Calculated properties

formula & system & method & remark & result \\
\hline
vitreous Ga2O3 & reaction Ga-O + NH3 → Ga-NH2 + H-O of one molecule with one Ga-O bond, representative scissile bond of 2.01 Å, attacked Ga center 6-fold coordinated by O, departing O 3-fold by Ga, angled 112° and 136° from that bond & r²SCAN+rVV10 & a learned potential made the glass; other bonds change too; includes a lasting rearrangement of the glass & zero-point vibrational energy correction for the pre-reactive complex with respect to the separated molecule and glass 0.19 eV; ZPE correction to the reaction energy (from the gas-phase molecule and pristine glass) 0.13 eV \\
vitreous GeSe2 & reaction Se-Se + H2 → Se-H + H-Se of one molecule with one Se-Se bond, bond length 2.34 Å at one typical site, Se under attack bonded to 1 Se and 1 Ge, leaving Se to 1 Se and 1 Ge, inclined 102° to the bond & r²SCAN+rVV10 & a learned potential made the glass & zero-point vibrational energy correction for the pre-reactive complex with respect to the separated molecule and glass 0.11 eV; ZPE correction to the reaction energy (from the gas-phase molecule and pristine glass) 0.12 eV \\
a-BN (sp²) & reaction B-N + HBr → B-Br + H-N of one molecule with one B-N bond, representative scissile bond of 1.44 Å, attacked B center 3-fold coordinated by N, departing N 3-fold by B, angled 110° and 119° from that bond & r²SCAN+rVV10 & the glass is a bond-switching model & zero-point vibrational energy correction for the pre-reactive complex with respect to the separated molecule and glass 0.05 eV; ZPE correction to the reaction energy (from the gas-phase molecule and pristine glass) 0.17 eV \\
amorphous SiO2 with one OH group to six Si (modelled as Si36O75H6) & reaction Si-OH + CH3OH → Si-OCH3 + H2O of one molecule with one Si-OH bond, at one 1.61 Å bond picked as typical, with the attacked Si bonded to 4 O, and the leaving O to 1 H and 1 Si at an angle of 123° to the bond & r²SCAN+rVV10 & the glass is a bond-switching model; other bonds change too & zero-point vibrational energy correction for the pre-reactive complex with respect to the separated molecule and glass 0.11 eV \\
vitreous Hf2Si2O5N2 & reaction Si-N + HBr → Si-Br + H-N of one molecule with one Si-N bond, at one 1.75 Å bond picked for a low transition state and as typical, with the attacked Si bonded to 2 O and 2 N, and the leaving N to 3 Si at angles of 110° and 120° to the bond & r²SCAN+rVV10 & a learned potential made the glass; other bonds change too & zero-point vibrational energy correction for the pre-reactive complex with respect to the separated molecule and glass 0.09 eV \\
vitreous GeSe & reaction Ge-Ge + H2S → Ge-SH + H-Ge of one molecule with one Ge-Ge bond, typical single bond, r = 2.6 Å, attacked Ge (3 Se, 1 Ge), leaving Ge (2 Se, 1 Ge, at 94° and 103° to the bond) & r²SCAN+rVV10 & a learned potential made the glass; other bonds change too & zero-point vibrational energy correction for the pre-reactive complex with respect to the separated molecule and glass 0.06 eV \\
organosilicate glass (SiCOH) with 25% of its bridges as Si-CH2-Si (Si32C16O48H32 model) & reaction Si-C + CH3OH → Si-OCH3 + H-C of one molecule with one Si-C bond, for one representative 1.85 Å Si–C bond, attacked Si coordinated by 2 O and 2 C, leaving C by 2 H and 2 Si, at 109°, 109° and 110° to the breaking bond & r²SCAN+rVV10 & the glass is a bond-switching model & zero-point vibrational energy correction for the pre-reactive complex with respect to the separated molecule and glass 0.10 eV; ZPE correction to the barrier measured from the separated reactants (free gas and empty glass) -0.04 eV; ZPE correction to the reaction energy (from the gas-phase molecule and pristine glass) 0.11 eV \\
vitreous TeO2 & reaction Te-O + NH3 → Te-NH2 + H-O of one molecule with one Te-O bond, at one Te–O–Te linkage of 141°, 2.12 Å breaking bond selected for a low-energy final state, target Te bonded to 4 O, leaving O to 2 Te & r²SCAN+rVV10 & a learned potential made the glass; other bonds change too & zero-point vibrational energy correction for the pre-reactive complex with respect to the separated molecule and glass 0.16 eV; ZPE correction to the reaction energy (from the gas-phase molecule and pristine glass) 0.11 eV \\
vitreous CaMgSi2O6 & reaction Mg-O + NH3 → Mg-NH2 + H-O of one molecule with one Mg-O bond, at one 2.19 Å bond picked as typical, with the attacked Mg bonded to 6 O, and the leaving O to 1 Si, 2 Mg and 1 Ca at angles of 93°, 113° and 138° to the bond & r²SCAN+rVV10 & a learned potential made the glass; other bonds change too & zero-point vibrational energy correction for the pre-reactive complex with respect to the separated molecule and glass 0.12 eV; ZPE correction to the barrier measured from the separated reactants (free gas and empty glass) 0.00 eV; ZPE correction to the reaction energy (from the gas-phase molecule and pristine glass) 0.10 eV \\
vitreous ZrO2 & reaction Zr-O + H2S → Zr-SH + H-O of one molecule with one Zr-O bond, for one 2.23 Å bond chosen for a low-energy transition state, attacked Zr bonded to 6 O, leaving O bonded to 4 Zr at 96°, 100° and 121° to that bond & r²SCAN+rVV10 & a learned potential made the glass; other bonds change too & zero-point vibrational energy correction for the pre-reactive complex with respect to the separated molecule and glass 0.14 eV \\
vitreous Na2Si2O5 & reaction Si-O + HF → Si-F + H-O of one molecule with one Si-O bond, representative scissile bond of 1.61 Å, attacked Si center 4-fold coordinated by O, departing O 2-fold by Si with a bond angle of 162° & r²SCAN+rVV10 & a learned potential made the glass; other bonds change too & zero-point vibrational energy correction for the pre-reactive complex with respect to the separated molecule and glass 0.09 eV; ZPE correction to the reaction energy (from the gas-phase molecule and pristine glass) 0.12 eV \\
P-doped amorphous SiO2 (PSG) with eight Si atoms for every P atom (simulation cell Si32P4O74) & reaction Si-O + H2S → Si-SH + H-O of one molecule with one Si-O bond, representative scissile bond of 1.61 Å, attacked Si center 4-fold coordinated by O, departing O 2-fold by Si with a bond angle of 158° & r²SCAN+rVV10 & the glass is a bond-switching model & zero-point vibrational energy correction for the pre-reactive complex with respect to the separated molecule and glass 0.08 eV; ZPE correction to the barrier measured from the separated reactants (free gas and empty glass) 0.07 eV; ZPE correction to the reaction energy (from the gas-phase molecule and pristine glass) 0.14 eV \\
vitreous Zn2SiO4 & reaction Si-O + H2 → Si-H + H-O of one molecule with one Si-O bond, one site selected for a low-lying product, d(Si–O) = 1.65 Å, attacked Si with 4 O neighbors, leaving O with 1 Si and 2 Zn, ∠ at O = 91° and 111° from this bond & r²SCAN+rVV10 & a learned potential made the glass & zero-point vibrational energy correction for the pre-reactive complex with respect to the separated molecule and glass 0.13 eV \\
amorphous ZrSiO4 & reaction Si-O + NH3 → Si-NH2 + H-O of one molecule with one Si-O bond, at one 1.64 Å bond picked as typical, with the attacked Si bonded to 4 O, and the leaving O to 1 Si and 2 Zr at angles of 113° and 132° to the bond & r²SCAN+rVV10 & a learned potential made the glass; other bonds change too & zero-point vibrational energy correction for the pre-reactive complex with respect to the separated molecule and glass 0.12 eV; ZPE correction to the reaction energy (from the gas-phase molecule and pristine glass) 0.12 eV \\